{"compound": "phosphorus occupying one sulfur site in a single layer of 2H-MoS2 in vacuum with both in-plane lattice constants reduced by 2%", "method": "r2SCAN+rVV10", "remark": "not checked against measurements", "formation energy when neutral (from black P and α-S) [eV]": 2.20}